Simulation summary

crystal	space group	case	theory	remark	result
4H-SiC	P63mc	F on C's site next to a vacancy of C, on the quasi-cubic site of C and the quasi-cubic site of C, net spin 0 μB at charge +1 and 1 μB at charge 0, in a metastable form at charge +1	DD-r2SCAN	such values missed their lab check	vertical emission energy for radiative electron capture at charge state +1 0.76 eV; vertical excitation energy from the defect level to the CBM, initial charge state 0 2.09 eV; vertical emission energy for radiative hole capture at charge state 0 1.41 eV; E_opt (vertical), hole photoionization to the valence band from charge +1 2.74 eV
monoclinic HfO2	#14	hydrogen interstitial next to hafnium-site barium (H_i–Ba_Hf), net spin 1 μB at charge -2 and 0 μB at charge -3	HSE06	one charge is never the lowest (negative U); the host also self-traps holes; such energies were too low in their lab check	vertical emission energy for radiative hole capture at charge state -3 1.07 eV; E_opt (vertical), hole photoionization to the valence band from charge -2 4.48 eV
HfZrO4	Pc	Sb on Hf's site, net spin 1 μB at charge -2 and 0 μB at charge -3, in a metastable form at charge -3	DD-r2SCAN	one charge is never the lowest (negative U); the same atoms are lower as another defect; the host also self-traps holes; such values missed their lab check	vertical emission energy for radiative hole capture at charge state -3 4.14 eV